First-principles data

crystal & symmetry & system & method & calculated E$_{gap}$ [eV] \\
\hline
GaAl$_{5}$SbAs$_{5}$ & Pmm2 & under +4.5% shear between [100] and [010] & PBEsol+D3(BJ) & 0.83 \\
RhCo6Al & P-6m2 & - & GGA-PBEsol & 0.00 \\